Relaxed structures from a DFT study of Co(acac)3 adsorbed on Co/Si-terminated CoSi(100) precovered with 3.8 I per nm²

They can include metastable forms and reference structures, such as a clean host or a free molecule. Learned potentials proposed many of the starting structures, and made any amorphous part.

A slab (Co64I6Si64), relaxed in rev-vdW-DF2 with the first 64 atoms held:
134
Lattice="12.4992 0 0 0 12.4992 0 0 0 22.5" pbc="T T F"
Co 0 2.219 6
Co 6.25 2.219 6
Co 3.125 5.344 6
Co 9.374 5.344 6
Co 0 8.469 6
Co 6.25 8.469 6
Co 3.125 11.594 6
Co 9.374 11.594 6
Si 0.983 0 6.055
Si 7.232 0 6.055
Si 4.107 3.125 6.055
Si 10.357 3.125 6.055
Si 0.983 6.25 6.055
Si 7.232 6.25 6.055
Si 4.107 9.374 6.055
Si 10.357 9.374 6.055
Si 4.687 0.58 6.874
Si 10.937 0.58 6.874
Co 2.468 1.562 6.929
Co 8.718 1.562 6.929
Si 1.562 3.704 6.874
Si 7.812 3.704 6.874
Co 5.593 4.687 6.929
Co 11.842 4.687 6.929
Si 4.687 6.829 6.874
Si 10.937 6.829 6.874
Co 2.468 7.812 6.929
Co 8.718 7.812 6.929
Si 1.562 9.954 6.874
Si 7.812 9.954 6.874
Co 5.593 10.937 6.929
Co 11.842 10.937 6.929
Co 4.687 2.468 8.21
Co 10.937 2.468 8.21
Co 1.562 5.593 8.21
Co 7.812 5.593 8.21
Co 4.687 8.718 8.21
Co 10.937 8.718 8.21
Co 1.562 11.842 8.21
Co 7.812 11.842 8.21
Si 0.58 1.562 8.264
Si 6.829 1.562 8.264
Si 3.704 4.687 8.264
Si 9.954 4.687 8.264
Si 0.58 7.812 8.264
Si 6.829 7.812 8.264
Si 3.704 10.937 8.264
Si 9.954 10.937 8.264
Co 5.344 0 9.139
Co 11.594 0 9.139
Si 3.125 0.983 9.084
Si 9.374 0.983 9.084
Co 2.219 3.125 9.139
Co 8.469 3.125 9.139
Si 0 4.107 9.084
Si 6.25 4.107 9.084
Co 5.344 6.25 9.139
Co 11.594 6.25 9.139
Si 3.125 7.232 9.084
Si 9.374 7.232 9.084
Co 2.219 9.374 9.139
Co 8.469 9.374 9.139
Si 0 10.357 9.084
Si 6.25 10.357 9.084
Co 0.012 2.222 10.424
Co 6.262 2.222 10.424
Co 3.144 5.347 10.422
Co 9.393 5.347 10.422
Co 0.013 8.47 10.421
Co 6.263 8.47 10.421
Co 3.134 11.585 10.417
Co 9.384 11.585 10.417
Si 4.113 3.121 10.484
Si 10.363 3.121 10.484
Si 0.993 6.246 10.491
Si 7.243 6.246 10.491
Si 4.112 9.369 10.482
Si 10.362 9.369 10.482
Si 0.981 12.494 10.482
Si 7.231 12.494 10.482
Si 4.688 0.553 11.322
Si 10.937 0.553 11.322
Co 2.468 1.531 11.296
Co 8.718 1.531 11.296
Si 1.573 3.689 11.305
Si 7.822 3.689 11.305
Co 5.62 4.675 11.329
Co 11.869 4.675 11.329
Si 4.7 6.808 11.331
Si 10.949 6.808 11.331
Co 2.484 7.795 11.333
Co 8.733 7.795 11.332
Si 1.564 9.929 11.326
Si 7.814 9.929 11.326
Co 5.599 10.923 11.324
Co 11.849 10.923 11.324
Co 4.707 2.457 12.585
Co 10.956 2.457 12.585
Co 1.64 5.609 12.622
Co 7.889 5.609 12.622
Co 4.732 8.729 12.597
Co 10.982 8.729 12.597
Co 1.588 11.848 12.593
Co 7.838 11.847 12.593
Si 3.74 4.635 12.816
Si 9.989 4.635 12.816
Si 0.587 7.76 12.801
Si 6.836 7.76 12.8
Si 3.696 10.88 12.796
Si 9.946 10.88 12.795
Si 0.584 1.506 12.854
Si 6.833 1.506 12.854
Co 2.208 3.047 13.405
Co 8.457 3.048 13.406
Si 3.174 0.926 13.498
Si 9.424 0.926 13.499
Si 0.104 4.023 13.474
Si 6.353 4.023 13.474
Co 5.369 6.122 13.496
Co 11.619 6.122 13.496
Si 3.237 7.18 13.543
Si 9.487 7.18 13.543
Co 2.225 9.248 13.496
Co 8.475 9.248 13.496
Si 0.08 10.295 13.54
Si 6.33 10.295 13.54
Co 5.329 12.369 13.489
Co 11.579 12.369 13.488
I 4.455 0.31 15.86
I 10.707 0.309 15.861
I 4.504 6.42 15.888
I 10.755 6.425 15.887
I 1.41 9.574 15.887
I 7.66 9.574 15.887

A slab (Co64I6Si64), relaxed in rev-vdW-DF2 with the first 64 atoms held:
134
Lattice="12.4992 0 0 0 12.4992 0 0 0 22.5" pbc="T T F"
Co 0 2.219 6
Co 6.25 2.219 6
Co 3.125 5.344 6
Co 9.374 5.344 6
Co 0 8.469 6
Co 6.25 8.469 6
Co 3.125 11.594 6
Co 9.374 11.594 6
Si 0.983 0 6.055
Si 7.232 0 6.055
Si 4.107 3.125 6.055
Si 10.357 3.125 6.055
Si 0.983 6.25 6.055
Si 7.232 6.25 6.055
Si 4.107 9.374 6.055
Si 10.357 9.374 6.055
Si 4.687 0.58 6.874
Si 10.937 0.58 6.874
Co 2.468 1.562 6.929
Co 8.718 1.562 6.929
Si 1.562 3.704 6.874
Si 7.812 3.704 6.874
Co 5.593 4.687 6.929
Co 11.842 4.687 6.929
Si 4.687 6.829 6.874
Si 10.937 6.829 6.874
Co 2.468 7.812 6.929
Co 8.718 7.812 6.929
Si 1.562 9.954 6.874
Si 7.812 9.954 6.874
Co 5.593 10.937 6.929
Co 11.842 10.937 6.929
Co 4.687 2.468 8.21
Co 10.937 2.468 8.21
Co 1.562 5.593 8.21
Co 7.812 5.593 8.21
Co 4.687 8.718 8.21
Co 10.937 8.718 8.21
Co 1.562 11.842 8.21
Co 7.812 11.842 8.21
Si 0.58 1.562 8.264
Si 6.829 1.562 8.264
Si 3.704 4.687 8.264
Si 9.954 4.687 8.264
Si 0.58 7.812 8.264
Si 6.829 7.812 8.264
Si 3.704 10.937 8.264
Si 9.954 10.937 8.264
Co 5.344 0 9.139
Co 11.594 0 9.139
Si 3.125 0.983 9.084
Si 9.374 0.983 9.084
Co 2.219 3.125 9.139
Co 8.469 3.125 9.139
Si 0 4.107 9.084
Si 6.25 4.107 9.084
Co 5.344 6.25 9.139
Co 11.594 6.25 9.139
Si 3.125 7.232 9.084
Si 9.374 7.232 9.084
Co 2.219 9.374 9.139
Co 8.469 9.374 9.139
Si 0 10.357 9.084
Si 6.25 10.357 9.084
Co 0.011 2.221 10.424
Co 6.266 2.22 10.421
Co 3.146 5.348 10.415
Co 9.389 5.344 10.426
Co 0.015 8.466 10.412
Co 6.262 8.466 10.425
Co 3.137 11.595 10.42
Co 9.386 11.586 10.42
Si 4.113 3.118 10.483
Si 10.364 3.121 10.499
Si 0.99 6.245 10.484
Si 7.24 6.245 10.49
Si 4.112 9.369 10.478
Si 10.357 9.367 10.487
Si 0.988 12.496 10.482
Si 7.231 12.489 10.486
Si 4.703 0.554 11.324
Si 10.941 0.566 11.303
Co 2.483 1.536 11.329
Co 8.734 1.527 11.304
Si 1.583 3.688 11.319
Si 7.822 3.685 11.307
Co 5.611 4.671 11.325
Co 11.873 4.659 11.342
Si 4.692 6.803 11.332
Si 10.956 6.811 11.318
Co 2.475 7.801 11.319
Co 8.741 7.779 11.344
Si 1.562 9.933 11.32
Si 7.826 9.927 11.322
Co 5.605 10.905 11.331
Co 11.847 10.91 11.3
Co 4.717 2.478 12.586
Co 10.992 2.487 12.624
Co 1.622 5.626 12.594
Co 7.871 5.608 12.611
Co 4.715 8.723 12.585
Co 10.986 8.749 12.594
Co 1.593 11.851 12.583
Co 7.835 11.853 12.59
Si 0.598 1.528 12.811
Si 6.826 1.517 12.836
Si 3.711 4.642 12.799
Si 9.972 4.658 12.805
Si 0.582 7.778 12.798
Si 6.819 7.759 12.791
Si 3.697 10.882 12.787
Si 9.946 10.9 12.837
Co 8.457 3.042 13.407
Co 11.577 12.425 13.409
Si 3.228 0.911 13.537
Si 9.465 0.92 13.452
Co 2.22 3.039 13.451
Si 6.358 4.026 13.473
Si 0.141 4.064 13.545
Co 5.355 6.112 13.499
Co 11.595 6.172 13.453
Si 3.216 7.179 13.54
Si 9.507 7.182 13.545
Co 2.221 9.257 13.486
Co 8.447 9.281 13.463
Si 0.074 10.317 13.504
Si 6.347 10.28 13.539
Co 5.321 12.398 13.462
I 2.466 2.075 15.861
I 11.866 5.218 15.864
I 4.513 6.458 15.886
I 8.711 8.302 15.868
I 1.352 9.674 15.86
I 5.569 11.413 15.868

A slab (Co64I6Si64), relaxed in rev-vdW-DF2 with the first 64 atoms held:
134
Lattice="12.4992 0 0 0 12.4992 0 0 0 22.5" pbc="T T F"
Co 0 2.219 6
Co 6.25 2.219 6
Co 3.125 5.344 6
Co 9.374 5.344 6
Co 0 8.469 6
Co 6.25 8.469 6
Co 3.125 11.594 6
Co 9.374 11.594 6
Si 0.983 0 6.055
Si 7.232 0 6.055
Si 4.107 3.125 6.055
Si 10.357 3.125 6.055
Si 0.983 6.25 6.055
Si 7.232 6.25 6.055
Si 4.107 9.374 6.055
Si 10.357 9.374 6.055
Si 4.687 0.58 6.874
Si 10.937 0.58 6.874
Co 2.468 1.562 6.929
Co 8.718 1.562 6.929
Si 1.562 3.704 6.874
Si 7.812 3.704 6.874
Co 5.593 4.687 6.929
Co 11.842 4.687 6.929
Si 4.687 6.829 6.874
Si 10.937 6.829 6.874
Co 2.468 7.812 6.929
Co 8.718 7.812 6.929
Si 1.562 9.954 6.874
Si 7.812 9.954 6.874
Co 5.593 10.937 6.929
Co 11.842 10.937 6.929
Co 4.687 2.468 8.21
Co 10.937 2.468 8.21
Co 1.562 5.593 8.21
Co 7.812 5.593 8.21
Co 4.687 8.718 8.21
Co 10.937 8.718 8.21
Co 1.562 11.842 8.21
Co 7.812 11.842 8.21
Si 0.58 1.562 8.264
Si 6.829 1.562 8.264
Si 3.704 4.687 8.264
Si 9.954 4.687 8.264
Si 0.58 7.812 8.264
Si 6.829 7.812 8.264
Si 3.704 10.937 8.264
Si 9.954 10.937 8.264
Co 5.344 0 9.139
Co 11.594 0 9.139
Si 3.125 0.983 9.084
Si 9.374 0.983 9.084
Co 2.219 3.125 9.139
Co 8.469 3.125 9.139
Si 0 4.107 9.084
Si 6.25 4.107 9.084
Co 5.344 6.25 9.139
Co 11.594 6.25 9.139
Si 3.125 7.232 9.084
Si 9.374 7.232 9.084
Co 2.219 9.374 9.139
Co 8.469 9.374 9.139
Si 0 10.357 9.084
Si 6.25 10.357 9.084
Co 0.017 2.222 10.424
Co 6.26 2.223 10.42
Co 3.139 5.344 10.422
Co 9.395 5.349 10.419
Co 0.01 8.465 10.421
Co 6.264 8.464 10.416
Co 3.137 11.586 10.424
Co 9.385 11.595 10.416
Si 4.114 3.12 10.499
Si 10.364 3.12 10.482
Si 0.99 6.244 10.491
Si 7.242 6.247 10.482
Si 4.109 9.37 10.484
Si 10.36 9.368 10.479
Si 0.982 12.493 10.484
Si 7.236 12.496 10.483
Si 10.945 0.549 11.327
Si 4.688 0.568 11.305
Co 2.488 1.529 11.305
Co 8.723 1.546 11.317
Si 1.572 3.687 11.311
Si 7.824 3.683 11.326
Co 5.613 4.671 11.328
Co 11.866 4.673 11.334
Si 4.698 6.807 11.324
Si 10.942 6.806 11.333
Co 2.482 7.789 11.329
Co 8.728 7.804 11.326
Si 1.568 9.922 11.325
Si 7.809 9.935 11.322
Co 5.6 10.914 11.301
Co 11.844 10.914 11.319
Co 4.753 2.49 12.632
Co 10.966 2.454 12.583
Co 1.629 5.611 12.623
Co 7.869 5.605 12.592
Co 4.732 8.731 12.592
Co 10.968 8.723 12.598
Co 1.582 11.831 12.585
Co 7.847 11.85 12.594
Si 0.592 1.501 12.848
Si 6.856 1.521 12.819
Si 3.731 4.648 12.812
Si 9.97 4.625 12.8
Si 0.572 7.753 12.796
Si 6.838 7.762 12.799
Si 9.947 10.878 12.793
Si 3.709 10.887 12.851
Co 2.205 3.048 13.408
Co 5.32 12.434 13.411
Si 3.206 0.919 13.461
Si 9.458 0.908 13.536
Co 8.499 3.001 13.482
Si 0.104 4.018 13.483
Si 6.369 4.059 13.546
Co 5.373 6.131 13.486
Co 11.599 6.112 13.503
Si 3.239 7.176 13.542
Si 9.456 7.173 13.54
Co 2.225 9.234 13.487
Co 8.461 9.256 13.495
Si 0.08 10.275 13.535
Si 6.309 10.321 13.507
Co 11.6 12.355 13.485
I 10.778 0.216 15.88
I 7.637 3.304 15.876
I 4.514 6.431 15.879
I 10.779 6.444 15.892
I 1.396 9.584 15.879
I 7.61 9.652 15.868

A slab (Co64I6Si64), relaxed in rev-vdW-DF2 with the first 64 atoms held:
134
Lattice="12.4992 0 0 0 12.4992 0 0 0 22.5" pbc="T T F"
Co 0 2.219 6
Co 6.25 2.219 6
Co 3.125 5.344 6
Co 9.374 5.344 6
Co 0 8.469 6
Co 6.25 8.469 6
Co 3.125 11.594 6
Co 9.374 11.594 6
Si 0.983 0 6.055
Si 7.232 0 6.055
Si 4.107 3.125 6.055
Si 10.357 3.125 6.055
Si 0.983 6.25 6.055
Si 7.232 6.25 6.055
Si 4.107 9.374 6.055
Si 10.357 9.374 6.055
Si 4.687 0.58 6.874
Si 10.937 0.58 6.874
Co 2.468 1.562 6.929
Co 8.718 1.562 6.929
Si 1.562 3.704 6.874
Si 7.812 3.704 6.874
Co 5.593 4.687 6.929
Co 11.842 4.687 6.929
Si 4.687 6.829 6.874
Si 10.937 6.829 6.874
Co 2.468 7.812 6.929
Co 8.718 7.812 6.929
Si 1.562 9.954 6.874
Si 7.812 9.954 6.874
Co 5.593 10.937 6.929
Co 11.842 10.937 6.929
Co 4.687 2.468 8.21
Co 10.937 2.468 8.21
Co 1.562 5.593 8.21
Co 7.812 5.593 8.21
Co 4.687 8.718 8.21
Co 10.937 8.718 8.21
Co 1.562 11.842 8.21
Co 7.812 11.842 8.21
Si 0.58 1.562 8.264
Si 6.829 1.562 8.264
Si 3.704 4.687 8.264
Si 9.954 4.687 8.264
Si 0.58 7.812 8.264
Si 6.829 7.812 8.264
Si 3.704 10.937 8.264
Si 9.954 10.937 8.264
Co 5.344 0 9.139
Co 11.594 0 9.139
Si 3.125 0.983 9.084
Si 9.374 0.983 9.084
Co 2.219 3.125 9.139
Co 8.469 3.125 9.139
Si 0 4.107 9.084
Si 6.25 4.107 9.084
Co 5.344 6.25 9.139
Co 11.594 6.25 9.139
Si 3.125 7.232 9.084
Si 9.374 7.232 9.084
Co 2.219 9.374 9.139
Co 8.469 9.374 9.139
Si 0 10.357 9.084
Si 6.25 10.357 9.084
Co 0.015 2.217 10.419
Co 6.262 2.217 10.414
Co 3.135 5.345 10.422
Co 9.387 5.339 10.424
Co 0.012 8.473 10.422
Co 6.269 8.469 10.428
Co 3.145 11.598 10.422
Co 9.391 11.593 10.414
Si 0.993 0 10.479
Si 4.11 3.117 10.486
Si 10.358 3.122 10.482
Si 0.989 6.246 10.49
Si 7.232 6.24 10.486
Si 4.117 9.368 10.482
Si 10.363 9.369 10.496
Si 7.237 12.489 10.488
Si 4.703 0.559 11.32
Si 10.946 0.553 11.321
Co 2.488 1.547 11.338
Co 8.724 1.535 11.321
Si 1.569 3.695 11.326
Si 7.82 3.671 11.327
Co 5.596 4.663 11.321
Co 11.858 4.666 11.303
Si 4.699 6.799 11.334
Si 10.939 6.819 11.307
Co 2.477 7.796 11.322
Co 8.74 7.775 11.307
Si 1.575 9.932 11.326
Si 7.824 9.93 11.308
Co 5.621 10.907 11.335
Co 11.857 10.917 11.322
Co 4.723 2.487 12.601
Co 10.968 2.473 12.582
Co 1.606 5.638 12.622
Co 7.838 5.58 12.586
Co 4.728 8.717 12.584
Co 11.001 8.746 12.63
Co 7.869 11.847 12.602
Co 1.61 11.856 12.579
Si 0.584 1.516 12.793
Si 6.817 1.512 12.79
Si 3.693 4.639 12.795
Si 0.602 7.787 12.818
Si 3.713 10.887 12.791
Si 9.973 10.904 12.813
Si 9.966 4.632 12.852
Si 6.843 7.755 12.851
Co 11.566 6.192 13.411
Co 8.461 9.297 13.404
Si 3.232 0.913 13.539
Si 9.479 0.91 13.535
Co 2.175 3.045 13.484
Co 8.48 2.979 13.483
Si 6.338 4.027 13.541
Si 0.07 4.073 13.456
Co 5.359 6.107 13.491
Si 3.23 7.179 13.55
Si 9.459 7.169 13.461
Co 2.253 9.256 13.483
Si 0.124 10.313 13.545
Si 6.361 10.272 13.538
Co 5.337 12.394 13.458
Co 11.622 12.377 13.475
I 10.78 0.214 15.871
I 2.475 2.037 15.871
I 7.601 3.288 15.874
I 4.493 6.434 15.884
I 1.429 9.608 15.881
I 5.655 11.512 15.874

A slab (C15Co65H21I6O6Si64), relaxed in rev-vdW-DF2 with the first 64 atoms held:
177
Lattice="12.4992 0 0 0 12.4992 0 0 0 30" pbc="T T F"
Co 0 2.219 6
Co 6.25 2.219 6
Co 3.125 5.344 6
Co 9.374 5.344 6
Co 0 8.469 6
Co 6.25 8.469 6
Co 3.125 11.594 6
Co 9.374 11.594 6
Si 0.983 0 6.055
Si 7.232 0 6.055
Si 4.107 3.125 6.055
Si 10.357 3.125 6.055
Si 0.983 6.25 6.055
Si 7.232 6.25 6.055
Si 4.107 9.374 6.055
Si 10.357 9.374 6.055
Si 4.687 0.58 6.874
Si 10.937 0.58 6.874
Co 2.468 1.562 6.929
Co 8.718 1.562 6.929
Si 1.562 3.704 6.874
Si 7.812 3.704 6.874
Co 5.593 4.687 6.929
Co 11.842 4.687 6.929
Si 4.687 6.829 6.874
Si 10.937 6.829 6.874
Co 2.468 7.812 6.929
Co 8.718 7.812 6.929
Si 1.562 9.954 6.874
Si 7.812 9.954 6.874
Co 5.593 10.937 6.929
Co 11.842 10.937 6.929
Co 4.687 2.468 8.21
Co 10.937 2.468 8.21
Co 1.562 5.593 8.21
Co 7.812 5.593 8.21
Co 4.687 8.718 8.21
Co 10.937 8.718 8.21
Co 1.562 11.842 8.21
Co 7.812 11.842 8.21
Si 0.58 1.562 8.264
Si 6.829 1.562 8.264
Si 3.704 4.687 8.264
Si 9.954 4.687 8.264
Si 0.58 7.812 8.264
Si 6.829 7.812 8.264
Si 3.704 10.937 8.264
Si 9.954 10.937 8.264
Co 5.344 0 9.139
Co 11.594 0 9.139
Si 3.125 0.983 9.084
Si 9.374 0.983 9.084
Co 2.219 3.125 9.139
Co 8.469 3.125 9.139
Si 0 4.107 9.084
Si 6.25 4.107 9.084
Co 5.344 6.25 9.139
Co 11.594 6.25 9.139
Si 3.125 7.232 9.084
Si 9.374 7.232 9.084
Co 2.219 9.374 9.139
Co 8.469 9.374 9.139
Si 0 10.357 9.084
Si 6.25 10.357 9.084
Co 0.014 2.223 10.416
Co 6.275 2.213 10.412
Co 3.135 5.348 10.415
Co 9.396 5.361 10.434
Co 0.006 8.466 10.431
Co 6.275 8.461 10.426
Co 3.142 11.582 10.416
Co 9.399 11.587 10.417
Si 4.119 3.121 10.464
Si 10.358 3.133 10.481
Si 7.243 6.248 10.497
Si 0.982 6.258 10.482
Si 4.118 9.365 10.474
Si 10.357 9.363 10.515
Si 0.991 12.491 10.47
Si 7.248 12.49 10.469
Si 4.702 0.554 11.301
Si 10.951 0.553 11.314
Co 2.48 1.541 11.304
Co 8.738 1.525 11.325
Si 1.577 3.692 11.303
Si 7.839 3.683 11.311
Co 5.608 4.654 11.324
Co 11.834 4.693 11.346
Si 4.706 6.798 11.319
Co 2.472 7.812 11.334
Si 1.571 9.933 11.319
Si 7.838 9.934 11.318
Co 5.608 10.929 11.304
Co 11.847 10.926 11.34
Si 10.951 6.81 11.352
Co 8.729 7.804 11.4
Co 4.719 2.462 12.551
Co 10.962 2.468 12.572
Co 1.588 5.611 12.582
Co 7.842 5.598 12.599
Co 4.724 8.732 12.584
Co 7.868 11.843 12.575
Co 1.603 11.852 12.575
Co 10.949 8.693 12.651
Si 0.577 1.525 12.753
Si 6.81 1.496 12.77
Si 3.686 4.63 12.762
Si 0.577 7.751 12.84
Si 6.824 7.75 12.805
Si 3.7 10.88 12.793
Si 9.945 4.661 12.875
Si 9.973 10.888 12.879
Co 8.459 2.998 13.443
Si 0.086 4.004 13.435
Si 3.223 7.175 13.45
Si 6.307 10.299 13.422
Si 3.226 0.899 13.462
Si 9.487 0.892 13.503
Co 2.203 3.003 13.456
Si 6.361 3.997 13.49
Co 5.288 6.121 13.485
Co 2.206 9.264 13.54
Si 0.079 10.265 13.457
Co 5.328 12.367 13.501
Co 11.632 12.38 13.53
Co 11.604 6.121 13.611
Si 9.462 7.138 13.631
Co 8.4 9.329 13.598
H 1.865 5.655 15.162
H 6.109 7.452 15.311
O 9.003 7.228 15.357
C 8.098 8.357 15.363
O 11.716 6.423 15.631
C 8.651 9.652 15.648
I 8.594 2.09 15.83
I 12.266 0.243 15.894
I 2.593 2.269 15.855
I 5.479 4.793 15.85
H 7.899 10.412 15.889
C 6.752 8.064 15.959
I 2.467 9.501 16.028
I 5.541 12.07 15.994
C -0.001 5.525 16.243
C 1.463 5.77 16.182
H 6.216 9.004 16.163
C 9.85 9.839 16.414
H 1.63 6.82 16.48
O 10.784 8.994 16.551
H 2.011 5.096 16.849
Co 10.328 7.13 16.815
H 9.537 11.949 16.833
H 6.898 7.515 16.899
C 12.001 4.513 17.049
C 9.842 11.023 17.338
H 0.209 3.767 17.411
O 9.823 5.397 17.399
C 10.691 4.475 17.568
H 10.807 11.139 17.839
O 8.976 7.744 17.968
O 11.698 7.186 18.095
H 9.068 10.806 18.098
H 10.736 2.418 18.231
C 10.321 3.387 18.538
H 9.233 3.324 18.652
C 9.159 8.109 19.183
C 11.592 7.708 19.256
H 7.335 9.237 19.286
H 10.757 3.654 19.518
H 1.032 8.56 19.462
C 10.395 8.15 19.837
C 7.896 8.514 19.897
H 0.931 6.868 19.971
H 7.252 7.63 20.02
C 0.399 7.83 19.992
H 10.427 8.534 20.855
H 8.104 8.946 20.883
H 0.259 8.155 21.029

A slab (C15Co65H21I6O6Si64), relaxed in rev-vdW-DF2 with the first 64 atoms held:
177
Lattice="12.4992 0 0 0 12.4992 0 0 0 30" pbc="T T F"
Co 0 2.219 6
Co 6.25 2.219 6
Co 3.125 5.344 6
Co 9.374 5.344 6
Co 0 8.469 6
Co 6.25 8.469 6
Co 3.125 11.594 6
Co 9.374 11.594 6
Si 0.983 0 6.055
Si 7.232 0 6.055
Si 4.107 3.125 6.055
Si 10.357 3.125 6.055
Si 0.983 6.25 6.055
Si 7.232 6.25 6.055
Si 4.107 9.374 6.055
Si 10.357 9.374 6.055
Si 4.687 0.58 6.874
Si 10.937 0.58 6.874
Co 2.468 1.562 6.929
Co 8.718 1.562 6.929
Si 1.562 3.704 6.874
Si 7.812 3.704 6.874
Co 5.593 4.687 6.929
Co 11.842 4.687 6.929
Si 4.687 6.829 6.874
Si 10.937 6.829 6.874
Co 2.468 7.812 6.929
Co 8.718 7.812 6.929
Si 1.562 9.954 6.874
Si 7.812 9.954 6.874
Co 5.593 10.937 6.929
Co 11.842 10.937 6.929
Co 4.687 2.468 8.21
Co 10.937 2.468 8.21
Co 1.562 5.593 8.21
Co 7.812 5.593 8.21
Co 4.687 8.718 8.21
Co 10.937 8.718 8.21
Co 1.562 11.842 8.21
Co 7.812 11.842 8.21
Si 0.58 1.562 8.264
Si 6.829 1.562 8.264
Si 3.704 4.687 8.264
Si 9.954 4.687 8.264
Si 0.58 7.812 8.264
Si 6.829 7.812 8.264
Si 3.704 10.937 8.264
Si 9.954 10.937 8.264
Co 5.344 0 9.139
Co 11.594 0 9.139
Si 3.125 0.983 9.084
Si 9.374 0.983 9.084
Co 2.219 3.125 9.139
Co 8.469 3.125 9.139
Si 0 4.107 9.084
Si 6.25 4.107 9.084
Co 5.344 6.25 9.139
Co 11.594 6.25 9.139
Si 3.125 7.232 9.084
Si 9.374 7.232 9.084
Co 2.219 9.374 9.139
Co 8.469 9.374 9.139
Si 0 10.357 9.084
Si 6.25 10.357 9.084
Co 0.026 2.213 10.412
Co 6.263 2.223 10.416
Co 9.385 5.348 10.415
Co 3.147 5.361 10.434
Co 0.025 8.461 10.426
Co 6.255 8.466 10.431
Co 3.149 11.587 10.417
Co 9.392 11.582 10.416
Si 4.109 3.133 10.481
Si 10.369 3.121 10.464
Si 0.993 6.248 10.497
Si 7.232 6.258 10.482
Si 4.107 9.363 10.515
Si 10.367 9.365 10.474
Si 0.998 12.49 10.469
Si 7.24 12.491 10.47
Si 4.701 0.552 11.314
Si 10.952 0.554 11.301
Co 2.488 1.525 11.325
Co 8.73 1.541 11.304
Si 1.59 3.683 11.311
Si 7.827 3.692 11.303
Co 5.584 4.692 11.345
Co 11.858 4.654 11.324
Si 10.956 6.798 11.32
Co 8.722 7.812 11.334
Si 1.589 9.933 11.319
Si 7.821 9.933 11.319
Co 5.598 10.926 11.34
Co 11.858 10.928 11.305
Si 4.702 6.81 11.352
Co 2.48 7.804 11.4
Co 4.712 2.468 12.572
Co 10.968 2.462 12.551
Co 1.593 5.598 12.599
Co 7.838 5.611 12.582
Co 10.975 8.731 12.584
Co 1.619 11.842 12.575
Co 7.853 11.851 12.575
Co 4.7 8.693 12.651
Si 0.561 1.496 12.77
Si 6.827 1.525 12.753
Si 9.936 4.63 12.761
Si 0.575 7.75 12.806
Si 6.827 7.751 12.84
Si 9.95 10.88 12.793
Si 3.695 4.66 12.875
Si 3.723 10.888 12.879
Co 2.21 2.998 13.444
Si 6.336 4.003 13.435
Si 9.472 7.175 13.449
Si 0.058 10.299 13.423
Si 3.237 0.891 13.503
Si 9.476 0.899 13.462
Co 8.453 3.003 13.456
Si 0.111 3.997 13.49
Co 11.538 6.121 13.485
Co 8.456 9.264 13.54
Si 6.329 10.265 13.457
Co 5.383 12.38 13.53
Co 11.578 12.366 13.5
Co 5.355 6.12 13.61
Si 3.213 7.137 13.63
Co 2.151 9.328 13.599
H 8.12 5.645 15.161
H 12.362 7.451 15.312
O 2.756 7.226 15.357
C 1.852 8.356 15.364
O 5.469 6.42 15.629
C 2.405 9.651 15.651
I 2.342 2.087 15.829
I 6.013 0.244 15.895
I 8.844 2.266 15.855
I 11.728 4.793 15.85
H 1.653 10.41 15.892
C 0.506 8.063 15.96
I 8.713 9.502 16.028
I 11.79 12.066 15.993
C 6.251 5.522 16.239
C 7.715 5.767 16.179
H 12.469 9.003 16.165
C 3.604 9.836 16.417
H 7.882 6.819 16.471
O 4.538 8.99 16.552
Co 4.082 7.126 16.814
H 3.287 11.943 16.844
H 8.263 5.097 16.851
H 0.652 7.513 16.901
C 5.754 4.508 17.043
C 3.596 11.016 17.345
H 6.461 3.761 17.404
O 3.577 5.392 17.396
C 4.444 4.47 17.563
H 4.562 11.133 17.843
O 2.732 7.739 17.969
O 5.453 7.178 18.092
H 2.825 10.793 18.107
H 4.489 2.412 18.225
C 4.076 3.382 18.534
H 2.988 3.319 18.649
C 2.914 8.088 19.189
C 5.347 7.682 19.26
H 1.089 9.214 19.301
H 4.513 3.648 19.512
H 7.294 8.515 19.475
C 4.149 8.117 19.846
C 1.651 8.487 19.907
H 7.173 6.822 19.977
H 1.008 7.601 20.023
C 6.652 7.79 20
H 4.18 8.487 20.869
H 1.859 8.911 20.896
H 6.512 8.112 21.038
